Computed values

* wurtzite-phase Al<sub>0.67</sub>Sc<sub>0.33</sub>N (0001) layer between two grounded Ru (0001) contacts, 8 cation planes thick, ordered alloy with zigzag chains of the rarer cation, hcp Ru strained to fit the film, abrupt single-domain model, with 2/3 N added for each outermost cation at its top interface, polarized toward the top interface: LDA on r2SCAN+rVV10 geometries (remark: the same calculation in HSE06 missed its lab check) electron SBH at the interface on the tail side of the polarization vector 1.10 eV, E<sub>C</sub> − E<sub>F</sub> at the interface that the polarisation points towards 1.74 eV, hole injection barrier at the electrode from which the polarization points away 1.69 eV, p-type SBH (polarization into the interface) 1.05 eV
* a shorted capacitor of tetragonal (P4mm) PbTiO3 (001) between Ni-ended NiAl(001) electrodes, 16 cation planes thick, ending in TiO2 below and PbO above, CsCl-type NiAl strained to fit the film, abrupt single-domain model, polarized toward the top interface: LDA on r2SCAN+rVV10 geometries (remark: the same calculation in HSE06 missed its lab check; a band edge may be pinned at the Fermi level) electron SBH at the interface on the tail side of the polarization vector 0.80 eV, E<sub>C</sub> − E<sub>F</sub> at the interface that the polarisation points towards 0.25 eV, hole injection barrier at the electrode from which the polarization points away 0.82 eV, p-type SBH (polarization into the interface) 1.37 eV
* ferroelectric Pca2_1 Hf<sub>0.5</sub>Zr<sub>0.5</sub>O<sub>2</sub>(001) film sandwiched between Ta-terminated TaN(111) electrodes under short-circuit conditions, ordered alloy slab spanning 8 cation planes, NaCl-structure TaN constrained to the film's in-plane lattice, one domain, abrupt interfaces, 1/2 extra nitrogen per outermost cation at the top interface, P referenced to cubic fluorite and pointing at that interface: r2SCAN+rVV10 (remark: the same calculation in HSE06 missed its lab check; an electrode reconstructed; the film became distorted at an interface) electron SBH at the interface on the tail side of the polarization vector 1.08 eV, E<sub>C</sub> − E<sub>F</sub> at the interface that the polarisation points towards 0.99 eV, hole injection barrier at the electrode from which the polarization points away 3.51 eV, p-type SBH (polarization into the interface) 3.61 eV
* a shorted capacitor of tetragonal (P4mm) BaTiO3 (001) between Pt(001) electrodes, 17 cation planes thick, ending in TiO2, fcc Pt strained to fit the film, abrupt single-domain model, with Hf in place of all the outermost cations at its top interface, polarized toward the top interface: PBEsol on r2SCAN+rVV10 geometries (remark: the same calculation in HSE06 missed its lab check; a band edge may be pinned at the Fermi level) electron SBH at the interface on the tail side of the polarization vector 0.24 eV, E<sub>C</sub> − E<sub>F</sub> at the interface that the polarisation points towards 0.41 eV, hole injection barrier at the electrode from which the polarization points away 1.58 eV, p-type SBH (polarization into the interface) 1.42 eV
* shorted Hf<sub>0.5</sub>Zr<sub>0.5</sub>O<sub>2</sub>-based FeCAP (Pca21 phase, (111) orientation) with Rh(111) electrodes, 6 cation planes thick, ordered alloy, fcc Rh strained to fit the film, abrupt single-domain model, polarization counted from cubic fluorite, with 1/2 O removed for each outermost cation at its top interface, polarized toward the top interface: r2SCAN+rVV10 (remark: the same calculation in HSE06 missed its lab check) electron SBH at the interface on the tail side of the polarization vector 1.99 eV, E<sub>C</sub> − E<sub>F</sub> at the interface that the polarisation points towards 1.87 eV, hole injection barrier at the electrode from which the polarization points away 2.60 eV, p-type SBH (polarization into the interface) 2.72 eV
* a shorted capacitor of wurtzite Zn0.67Mg0.33O (0001) between N-ended HfN(111) electrodes, 8 cation planes thick, ordered alloy with zigzag chains of the rarer cation, rock-salt HfN strained to fit the film, abrupt single-domain model: LDA on r2SCAN+rVV10 geometries (remark: the same calculation in HSE06 missed its lab check; an electrode reconstructed; a band edge is near the Fermi level in r2SCAN+rVV10, so carriers may spill into the film) electron SBH at the interface on the tail side of the polarization vector 0.47 eV, E<sub>C</sub> − E<sub>F</sub> at the interface that the polarisation points towards -0.12 eV, hole injection barrier at the electrode from which the polarization points away 1.21 eV, p-type SBH (polarization into the interface) 1.80 eV
* shorted capacitor of polar (Pca21) ZrO2 (001) on Ti-ended TiN(111) and under Mo(110), 8 cation planes thick, rock-salt TiN and bcc Mo strained to fit the film, abrupt single-domain model, polarization counted from cubic fluorite, polarized away from the top interface: HSE06 band edges on the r2SCAN+rVV10 line-up (remark: this method missed its lab check; a band edge is near the Fermi level in r2SCAN+rVV10, so carriers may spill into the film; electrons in the film probably pin an interface's barrier) electron SBH at the interface on the tail side of the polarization vector 1.75 eV, E<sub>C</sub> − E<sub>F</sub> at the interface that the polarisation points towards 0.64 eV, hole injection barrier at the electrode from which the polarization points away 3.82 eV, p-type SBH (polarization into the interface) 4.93 eV
* a shorted capacitor of polar (Pca21) Hf0.5Zr0.5O2 (001) between Mo(110) electrodes, 8 cation planes thick, ordered alloy, bcc Mo strained to fit the film, single domain, polarization counted from cubic fluorite, with Si in place of all the outermost cations at its top interface, polarized toward the top interface: PBEsol on r2SCAN+rVV10 geometries (remark: the same calculation in HSE06 missed its lab check; an interface reacted) E<sub>C</sub> − E<sub>F</sub> at the interface that the polarisation points towards 0.76 eV
* a shorted capacitor of wurtzite Zn0.67Mg0.33O (0001) between Zr-ended ZrN(111) electrodes, 8 cation planes thick, ordered alloy with zigzag chains of the rarer cation, rock-salt ZrN strained to fit the film, single domain: r2SCAN+rVV10 (remark: the same calculation in HSE06 missed its lab check; an interface reacted; carriers spilled into the film in r2SCAN+rVV10, so barriers and fields reflect a pinned band edge, not the interface) electron SBH at the interface on the tail side of the polarization vector -0.09 eV, E<sub>C</sub> − E<sub>F</sub> at the interface that the polarisation points towards -0.92 eV, hole injection barrier at the electrode from which the polarization points away 2.23 eV, p-type SBH (polarization into the interface) 3.06 eV
* a shorted capacitor of tetragonal (P4mm) KNbO3 (001) between SrO-ended SrNbO3(001) electrodes, 17 cation planes thick, ending in NbO2, cubic perovskite SrNbO3 strained to fit the film, started as one domain, polarity named as it started: PBEsol with a finer k-mesh on r2SCAN+rVV10 geometries (remark: the same calculation in HSE06 missed its lab check; the film split into two opposed domains, so its polarization and field are only means; sensitive to the k-mesh; carriers spilled into the film in r2SCAN+rVV10, so barriers and fields reflect a pinned band edge, not the interface; rough, as the potential in the film isn't linear) electron SBH at the interface on the tail side of the polarization vector -0.42 eV, E<sub>C</sub> − E<sub>F</sub> at the interface that the polarisation points towards -0.39 eV, hole injection barrier at the electrode from which the polarization points away 1.95 eV, p-type SBH (polarization into the interface) 1.91 eV
* shorted metal-ferroelectric-metal structure of Pca2_1 Hf<sub>0.5</sub>Zr<sub>0.5</sub>O<sub>2</sub>(001) with W(110) as top and bottom electrodes, 8 cation planes thick, ordered alloy, bcc W strained to fit the film, abrupt single-domain model, polarization counted from cubic fluorite, with Sr in place of all the outermost cations and 1 O removed for each outermost cation at its top interface, polarized toward the top interface: TASK on r2SCAN+rVV10 geometries (remark: the same calculation in HSE06 missed its lab check; the film became distorted at an interface) electron SBH at the interface on the tail side of the polarization vector 2.24 eV, E<sub>C</sub> − E<sub>F</sub> at the interface that the polarisation points towards 2.87 eV, hole injection barrier at the electrode from which the polarization points away 3.14 eV, p-type SBH (polarization into the interface) 2.51 eV
* shorted metal-ferroelectric-metal structure of Pca2_1 Hf<sub>0.5</sub>Zr<sub>0.5</sub>O<sub>2</sub>(111) with Ru(0001) as top and bottom electrodes, 6 cation planes thick, ordered alloy, hcp Ru strained to fit the film, abrupt single-domain model, polarization counted from cubic fluorite, with Ge in place of all the outermost cations at its top interface, polarized away from the top interface: LDA on r2SCAN+rVV10 geometries (remark: the same calculation in HSE06 missed its lab check) electron SBH at the interface on the tail side of the polarization vector 2.11 eV, E<sub>C</sub> − E<sub>F</sub> at the interface that the polarisation points towards 1.70 eV, hole injection barrier at the electrode from which the polarization points away 1.77 eV, p-type SBH (polarization into the interface) 2.17 eV
* wurtzite Al<sub>0.67</sub>Sc<sub>0.33</sub>N(0001) film sandwiched between two Pt(111) electrodes under short-circuit boundary conditions, 8 cation planes thick, ordered alloy with zigzag chains of the rarer cation, fcc Pt strained to fit the film, abrupt single-domain model, with Sc in place of all the outermost cations at its top interface, polarized toward the top interface: PBEsol on r2SCAN+rVV10 geometries (remark: the same calculation in HSE06 missed its lab check; a band edge may be pinned at the Fermi level) electron SBH at the interface on the tail side of the polarization vector 1.64 eV, E<sub>C</sub> − E<sub>F</sub> at the interface that the polarisation points towards 2.65 eV, hole injection barrier at the electrode from which the polarization points away 1.28 eV, p-type SBH (polarization into the interface) 0.27 eV
* wurtzite AlN(0001) film sandwiched between two Al(111) electrodes under short-circuit boundary conditions, 12 cation layers thick, fcc Al strained to match the film, abrupt interfaces, single domain: LDA on r2SCAN+rVV10 geometries (remark: the same calculation in HSE06 missed its lab check; an electrode reconstructed) electron SBH at the interface on the tail side of the polarization vector 1.88 eV, E<sub>C</sub> − E<sub>F</sub> at the interface that the polarisation points towards 1.97 eV, hole injection barrier at the electrode from which the polarization points away 2.44 eV, p-type SBH (polarization into the interface) 2.36 eV
* wurtzite Al<sub>0.86</sub>B<sub>0.14</sub>N(0001) film sandwiched between two Al(111) electrodes under short-circuit boundary conditions, single-domain ordered-alloy slab with 8 cation planes, minority cations forming zigzag chains, fcc aluminum strained to fit the slab, atomically abrupt interfaces: PBEsol on r2SCAN+rVV10 geometries (remark: the same calculation in HSE06 missed its lab check; the electrode is strained by up to 5.2%; an electrode reconstructed) electron SBH at the interface on the tail side of the polarization vector 2.25 eV, E<sub>C</sub> − E<sub>F</sub> at the interface that the polarisation points towards 2.28 eV, hole injection barrier at the electrode from which the polarization points away 2.21 eV, p-type SBH (polarization into the interface) 2.18 eV
* a shorted capacitor of polar (Pca21) ZrO2 (001) between Mo(110) electrodes, 8 cation planes thick, bcc Mo strained to fit the film, abrupt single-domain model, polarization counted from cubic fluorite, with 1/2 H added for each outermost cation at its top interface, polarized toward the top interface: PBEsol on r2SCAN+rVV10 geometries (remark: the same calculation in HSE06 missed its lab check) electron SBH at the interface on the tail side of the polarization vector 1.18 eV, E<sub>C</sub> − E<sub>F</sub> at the interface that the polarisation points towards 1.11 eV, hole injection barrier at the electrode from which the polarization points away 2.67 eV, p-type SBH (polarization into the interface) 2.74 eV